{"compound": "monoclinic-phase ZrO2(001) hydroxylated to 7.5 bridging OH per nm²", "system": "etch step *Zr + *OH + HF(g) + HF(g) → *Zr-F + HF(g) + H2O(g) (HF turning OH into H2O, with a second HF as the proton's relay), 1.07 nm² supercell", "method": "r²SCAN+rVV10", "remark": "not checked against measurements; a better way to the gas may need less", "total desorption energy of the two gaseous products [eV]": 2.04}